- Zn-doped Σ9 (114)[1-10] symmetric tilt grain boundary in bcc Mo, substituting on the most compressed Mo site, one solute atom per 0.84 nm²: r2SCAN (remark: this method missed its lab check) segregation energy from a substitutional site in bulk Mo (negative if bound) -0.73 eV
- gas-phase ion-pair formation e⁻ + Si(O)MeCl → Si(O)Me⁺ + Cl⁻ + e⁻: ωB97M-V//ωB97X-D3(BJ) (remark: not checked against measurements) thermochemical threshold energy at 0 K 9.11 eV
- dimerized Si0.5Ge0.5(100)-2×1 with one H adsorbed at each end of every dimer, reaction Si-H* + MoO2Cl2 → Si-MoO2Cl* + HCl (ligand exchange on a hydrogen-ended surface), 1.22 nm² cell: r²SCAN+rVV10 (remark: one random arrangement of the alloy) zero-point correction to the activation barrier (from the adsorbed state) -0.10 eV, zero-point correction to the transition-state energy (relative to the separated reactants) -0.08 eV, zero-point correction to the adsorption energy before reaction 0.02 eV, zero-point correction to the reaction energy (from the separated reactants to the separated products) -0.05 eV
- methylated a-SiO2 (SiOCH model) with 2.8 Si-CH3 and 1.4 OH per nm², reaction O-H* + PH2(tBu) → O-PH(tBu)* + H2 (PH2(tBu) = (tert-butyl)phosphine), 1.45 nm² cell, gas at 10 Pa: transition-state theory on ωB97M-V//r²SCAN+rVV10 (remark: r2SCAN+rVV10 missed its lab check on sticking probabilities; one patch of a glass that a learned potential made; the slab may have a lower form; with estimated vibrations) Arrhenius activation energy of the reaction from the adsorbed state (250 °C) 2.98 eV, log10 of the rate constant of the reaction from the adsorbed state in s⁻¹ (250 °C) -17.5, log10 of the reverse rate constant in s⁻¹ (250 °C) -12.4, log10 of the reaction probability per collision (250 °C) -28.8
- CH3N adsorbed on Rh(111): r²SCAN+rVV10//rev-vdW-DF2 (remark: the same calculation in rev-vdW-DF2 missed its lab check; the slab's lower magnetic state isn't used) formation energy (against CH4(g), NH3(g) and H2(g)) 0.39 eV
- monoclinic HfO2 (space group P21/c), Ti on Hf's site next to a vacancy of O, charge +1, spin 1/2, on the O site with 3 Hf at a mean 2.08 Å, about C1 symmetry, nucleus: Hf with 7 O at 2.04 to 2.24 Å, 3.43 Å from the atom with the most spin: HSE06 net spin on the atom (in its Voronoi cell) 0.001 electrons, net d spin on the atom (in its PAW sphere) 0.001 electrons
- low-density a-InGaZnO4 (ρ = 5.24 g/cm³), In atom (bonded to 5 O and 1 H; to 6 O without the defect; 2.25 Å from the defect) at an O vacancy holding two H (charge 0; as two H on metals; the missing O was bonded to 2 In and 1 Ga; nearest metals Ga at 1.8 Å, In at 2.3 Å, In at 2.4 Å, Ga at 3.2 Å and Ga at 3.4 Å): r2SCAN (remark: not checked against measurements; a learned potential made the glass; with the core hole its sign may differ) initial-state In 1s binding-energy shift (relative to its element's mean in the defect-free film) 0.35 eV, initial-state In 1s binding-energy shift (relative to the same atom without the defect) 0.58 eV
- (110)-oriented TiO2/SnO2 superlattice in the rutile structure, 2 and 1 cation planes in turn, stress-free, space group P2/m, the ideal rutile cell's axes a ≤ b, single domain at 0 K and fixed strain: r²SCAN+rVV10 with PBEsol's Born charges and ε∞ (remark: this method missed its lab check; the rutile cell can't hold a distortion that may lower it; undoped rutile TiO2 comes out much too soft) lowest principal static permittivity 24.7, middle principal static permittivity 33.1, highest principal static permittivity 376
- reaction Ni(CH3CH(CH2)CH3)(tmeda)Cl* → Ni(tmeda)Cl* + CH3CH(CH2)CH3* on Al/Ni-terminated NiAl(110), tmeda: tetramethylethylenediamine: optB88-vdW//rev-vdW-DF2 (remark: the same calculation in rev-vdW-DF2 missed its lab check) activation barrier from the adsorbed reactant 1.19 eV
- pristine m-WO3(001), ordered monolayer of the thiol C8H18S (R-SH → RS* + H*, R = octyl, H* on a surface anion): optB88-vdW on rev-vdW-DF2 geometries (remark: this kind of calculation missed its lab check; at one density or more, protons moved, so the layer isn't quite the equation's product) packing density with the lowest energy per molecule (out of 1.84 and 3.69) 3.69 molecules/nm²
- amorphous Ga-Zn mixed oxide with a molar Ga-to-Zn ratio of 2:1, O atom (bonded to 3 Ga; 3.28 Å from the defect) at an O vacancy holding one H (charge -1; as H on metal; the missing O was bonded to 3 Ga; nearest metals Ga at 1.9 Å, Ga at 1.9 Å, Ga at 2.3 Å, Zn at 3.2 Å and Ga at 3.3 Å): LAK on r²SCAN geometries (remark: such values missed their lab check; a learned potential made the glass; metals trap two of the electrons, and in HSE06 such forms are almost never as stable as charge +1) quadrupole coupling C_Q of ¹⁷O 4.01 MHz
- SiClF2* → SiF2* + Cl* on Ni/Si-terminated NiSi(111): harmonic transition-state theory on r²SCAN+rVV10//rev-vdW-DF2 (remark: the same calculation in rev-vdW-DF2 missed its lab check on barriers) log10 of the forward rate constant in s⁻¹ (200 °C) 10.0, log10 of the forward rate constant in s⁻¹ (300 °C) 10.5, log10 of the forward rate constant in s⁻¹ (400 °C) 10.9, log10 of the backward rate constant in s⁻¹ (300 °C, per site at unit coverages) 5.8
- Cr(NH3)3(H2O)3³⁺ (aq), octahedral, quartet: B3LYP-D4/C-PCM with no outer waters O-H bond length of the most positive H 0.974 Å, zero-point energy 508.3 kJ/mol, coordination number of Cr 6
- one Mo atom on a free-standing 1H-MoS2 sheet with an O impurity on one S site of the upper surface, at the transition state for passing through: r²SCAN+rVV10 height above the sheet's mid-plane 0.27 Å, Bader charge of Mo 1.20 e, Hirshfeld moment of Mo 0.00 μB, net spin moment 0 μB, shortest Mo-O distance 2.10 Å, shortest Mo-S distance 2.31 Å
- α-molybdenum disilicide (space group I4/mmm), zirconium on the molybdenum site (Zr_Mo): r2SCAN (remark: not checked against measurements) lowest principal value of the elastic dipole (positive if it expands the crystal) 8.8 eV, middle principal value of the elastic dipole (positive if it expands the crystal) 8.8 eV, highest principal value of the elastic dipole (positive if it expands the crystal) 17.5 eV
- gas-phase dissociative electron attachment e⁻ + Nb(NtBu)Br3 → Nb(NtBu)Br2 + Br⁻: B2GP-PLYP-D3(BJ)//ωB97X-D3(BJ) (remark: not checked against measurements) thermochemical threshold energy at 0 K 0.89 eV
- a shorted capacitor of polar (Pca21) Hf0.5Zr0.5O2 (001) between Mo(110) electrodes, 8 cation planes thick, ordered alloy, bcc Mo strained to fit the film, abrupt single-domain model, polarization counted from cubic fluorite, with 1/2 O removed for each outermost cation at its top interface, polarized away from the top interface: PBEsol on r²SCAN+rVV10 geometries (remark: the same calculation in HSE06 missed its lab check) electron barrier (interface that the polarization points away from) 1.26 eV, electron barrier (interface that the polarization points toward) 1.21 eV, hole barrier (interface that the polarization points away from) 2.79 eV, hole barrier (interface that the polarization points toward) 2.83 eV
- Au (gold) (space group Fm-3m), isolated [111] nanowire with a diameter of 1.31 nm, made, 55 atoms per repeat, 300 K, current along the wire: r2SCAN (remark: not checked against measurements) ballistic conductance 12.8 G₀, ballistic conductance per cross-sectional area 0.736 ×10¹⁵ S/m², ratio to the bulk's ballistic conductance per area 0.872, ratio to the bulk's conductivity (at the same constant relaxation time) 0.517
- gas-phase dissociative electron attachment e⁻ + Si2 → Si⁻ + Si, parent molecule: disilicon: r²SCAN-D4//ωB97X-D3(BJ) (remark: not checked against measurements) thermochemical threshold energy at 0 K 1.82 eV
- 180° ferroelectric domain wall lying in the (11-20) plane of wurtzite Al0.833Y0.167N, the armchair inversion boundary, one random arrangement of 240 sites: PBEsol on r²SCAN+rVV10 geometries (remark: not checked against measurements) wall energy 233 mJ/m², mean barrier for the wall to move one step, held flat 220 mJ/m²
- *NH3 + *O → *NH2 + *OH on the mixed Al/Ir-terminated IrAl(110) surface: rev-vdW-DF2 (remark: not checked against measurements) reaction energy (each species adsorbed separately) 0.19 eV
- hydroxylated wurtzite ZnO(0001), with 5.6 bridging OH per nm², etch step *Zn + *OH + HF(g) → *Zn-F + H2O(g) (HF turning OH into H2O), 1.08 nm² cell: ωB97M-V//r²SCAN+rVV10 (remark: not checked against measurements; a higher saddle may lie on the way; the polar slab has an unscreened field; the saddle covers only a later part of the step) activation barrier (from the start of the path) 0.17 eV, transition-state energy (relative to the separated reactants) -1.16 eV, overall barrier (largest rise from any state to a later one, desorption included) 0.91 eV
- free-standing (101) slab of polar orthorhombic (Pca21) Hf0.5Zr0.5O2 with 8 cation layers, polar axis c, Hf and Zr in alternate planes, bare: r²SCAN+rVV10 (remark: this method missed its lab check) change from the bulk in the spacing between cation layers 7 and 8 (counted from the polarization's positive face) -11.8 %
- Si3N4/Al0.25Ga0.75N (polar faces), Si atom (bonded to 3 N at 1.72 to 1.75 Å; 1.8 Å from the defect's centre; 3.9 Å into the amorphous Si3N4 from the interface at the metal face (0001) of Al0.25Ga0.75N) at an N vacancy (charge 0; spin moment 1 μB; 3.4 Å into the amorphous Si3N4 from the interface at the metal face (0001) of Al0.25Ga0.75N) in a stack: HSE06 (remark: one small model of the interface) intrinsic-atomic-orbital (IAO) charge of Si (ground state) 1.09 e